Calculated properties

PtAuBi2 (P-3m1) was studied in LDA (remark: without LO-TO splitting), where its top zone-centre optical mode equals 167 1/cm. CsRbHg4As2 (Pmm2) was studied in AM05, where its theoretical energy gap equals 0.00 eV. Within PET-OMAD-S (machine-learned potential), LaBiIn2O6 (Pmn2_1) (under biaxial strain of +1% in the (010) plane) is found to have a volume per atom of 14.1 Å^3/atom. Within HSE, KTlBr2 (R-3m) is found to have a heat of formation of -1.45 eV atom⁻¹.